TaMoAs2 (P-3m1), (10-10) facet, 8.6 Å thin film
functional: r2SCAN
mean nearest-neighbour (NN) spacing: 2.494 Å
vertical distance between the film's topmost and bottommost nuclei: 7.885 Å
minimum interatomic distance: 2.406 Å

V4WIr5 (P4/mmm), (110) facet, 5.8 Å thin film
functional: r2SCAN
mean nearest-neighbour (NN) spacing: 2.596 Å
vertical distance between the film's topmost and bottommost nuclei: 3.785 Å
minimum interatomic distance: 2.548 Å

TiSiSb, (100)-oriented slab, slab thickness of about 9 Å, indexed in the ordered cell, Ti atoms nearest the surface replaced with Hf
functional: PBEsol
mean nearest-neighbour (NN) spacing: 2.661 Å
out-of-plane distance between the outermost atoms: 7.455 Å
separation between a replacement atom and the closest atom in the rest of the thin film: 2.662 Å

Pd2Al, (001)-oriented slab, thickness ~15 Å, Ag replacing the outermost Pd atoms
functional: PBEsol
mean nearest-neighbour (NN) spacing: 2.582 Å
out-of-plane distance between the outermost atoms: 13.34 Å
separation between a replacement atom and the closest atom in the rest of the thin film: 2.720 Å

NbAu (P4/mmm), (110) facet, 12.0 Å thin film
functional: r2SCAN
mean nearest-neighbour (NN) spacing: 2.826 Å
vertical distance between the film's topmost and bottommost nuclei: 10.11 Å
minimum interatomic distance: 2.758 Å

LiTlSe2 (I-42d), (110) surface, 6.3 Å film
functional: HSE06
mean nearest-neighbour (NN) spacing: 2.531 Å
vertical distance between the film's topmost and bottommost nuclei: 4.496 Å
minimum interatomic distance: 2.483 Å

Ti2Mo5 (R-3m), (0001) facet, 19.1 Å thin film
functional: r2SCAN
mean nearest-neighbour (NN) spacing: 2.621 Å
vertical distance between the film's topmost and bottommost nuclei: 17.59 Å
minimum interatomic distance: 2.420 Å

Sc5GeSe5 (C2/m), (100) facet, 11.4 Å thin film
functional: r2SCAN
mean nearest-neighbour (NN) spacing: 2.649 Å
vertical distance between the film's topmost and bottommost nuclei: 10.01 Å
minimum interatomic distance: 2.563 Å

Hf2NbTe6 (C2/m), 2D sheet, 1 ML
functional: r2SCAN+D3(BJ)
mean nearest-neighbour (NN) spacing: 2.846 Å
out-of-plane distance between the outermost atoms: 3.583 Å
a: 3.868 Å
b: 20.11 Å

Hg2Zn3S5 (Imm2), (100) surface, 7.8 Å film
functional: HSE06
mean nearest-neighbour (NN) spacing: 2.332 Å
vertical distance between the film's topmost and bottommost nuclei: 6.501 Å
minimum interatomic distance: 2.274 Å

Ca2ScO3, (001) film, about 10 Å thick ({110} on the underlying cubic axes), with Sr for the outermost Ca
functional: PBEsol
mean nearest-neighbour (NN) spacing: 2.231 Å
out-of-plane distance between the outermost atoms: 8.979 Å
separation between a replacement atom and the closest atom in the rest of the thin film: 2.441 Å

CsLiZrF6 (P312), (11-20) facet, 8.2 Å thin film
functional: HSE06
mean nearest-neighbour (NN) spacing: 1.972 Å
vertical distance between the film's topmost and bottommost nuclei: 8.280 Å
minimum interatomic distance: 1.674 Å